First-principles data

1. substitutional antimony impurity at the Si₀.₅Ge₀.₅/amorphous Ti₀.₃₃(Si,Ge)0.67 junction (sample 4, atomic plane 2, germanium site 4, adjacent to 1 titanium, 3 germanium and 1 silicon atoms): r2SCAN ΔV on dopant incorporation 7.63 Å3, post-dopant-removal residual energy 0.00072 eV, magnitude of the irreversible volume change left after dopant removal 0.24 Å3
2. sulfur dopant replacing silicon at film site 2, next to 5 Ti and 3 Si atoms, in sample 1 of an amorphous Ti₀.₅₀Si₀.₅₀ contact to silicon: r2SCAN ΔV on dopant incorporation 5.08 Å3, post-dopant-removal residual energy 0.00037 eV, magnitude of the irreversible volume change left after dopant removal 0.027 Å3
3. S for Ge in the film (site 2, with 2 Ni and 3 Ge as neighbours) at a contact of amorphous Ni0.50Ge0.50 on Ge, sample 3: r2SCAN ΔV on dopant incorporation -3.85 Å3, post-dopant-removal residual energy 0.00065 eV, magnitude of the irreversible volume change left after dopant removal 0.045 Å3
4. substitutional As on Si site 1 of plane 3, with 4 Si nearest neighbors, in sample 17 of an amorphous Ti₀.₅₀Si₀.₅₀ contact to Si: r2SCAN ΔV on dopant incorporation 1.98 Å3, post-dopant-removal residual energy 0.00042 eV, magnitude of the irreversible volume change left after dopant removal 0.26 Å3
5. B_Si at the a-Ti₀.₅₀Si₀.₅₀/Si contact (sample 14, plane 2, site 4, neighbours: 3 Ti, 3 Si): r2SCAN ΔV on dopant incorporation -10.5 Å3, post-dopant-removal residual energy 0.00040 eV, magnitude of the irreversible volume change left after dopant removal 0.31 Å3
6. As for Si in the film (site 3, with 7 Ti and 2 Si as neighbours) at a contact of amorphous Ti0.50(Si,Ge)0.50 on Si0.5Ge0.5, sample 2: r2SCAN ΔV on dopant incorporation 5.24 Å3, post-dopant-removal residual energy 0.0051 eV, magnitude of the irreversible volume change left after dopant removal 1.2 Å3
7. sample 3 of an amorphous Mo₀.₃₃Si₀.₆₇ contact on Si with the Sn dopant next to 7 Si at void site 1 of the film: r2SCAN ΔV on dopant incorporation 9.77 Å3, post-dopant-removal residual energy 0.00047 eV, magnitude of the irreversible volume change left after dopant removal 0.16 Å3
8. S for Ge in plane 4 (site 5, with 1 Ge and 3 Si as neighbours) at a contact of amorphous Ti0.50(Si,Ge)0.50 on Si0.5Ge0.5, wide sample 3: r2SCAN ΔV on dopant incorporation -10.5 Å3, post-dopant-removal residual energy 0.00064 eV, magnitude of the irreversible volume change left after dopant removal 0.16 Å3